compound  symmetry  system  theory  result
BeMn3Ta2  R-3m, #166  -  DFT (PBEsol)  second-order elastic constant C33 406.1 GPa; second-order elastic constant C44 115.8 GPa; Voigt-Reuss-Hill Poisson ratio ν_VRH 0.310; longitudinal sound speed in the polycrystalline material 5.768 km/s; transverse wave speed cT in a polycrystalline solid 3.025 km/s; Debye temperature (elastic) 436.7 K
CaBr2Cl2  P-1, #2  -  r2SCAN meta-GGA  ΔEf -1.59 eV per atom
In2Hf2N  R-3m, #166  under 12 GPa pressure  MS-B86bl  calculated electronic band gap 0.00 eV
InGeTe2  R-3m, #166  [1-100] axis strained uniaxially by +1%  r2SCAN+SOC  volume 28.5 Å³/atom